First-principles data

crystal & method & remark & mixing energy relative to Cr and Fe in the Im$\bar{3}$m structure [meV/atom] \\
\hline
CsCl-type CrFe & DFT-PBE & doubtful & 184.6 \\